DFT results

[r²SCAN+rVV10] CuMg₂Cl₆ (space group C2/m, #12): hole effective mass along b = 0.68 m₀, m_h* (∥ a) = 3.7 m₀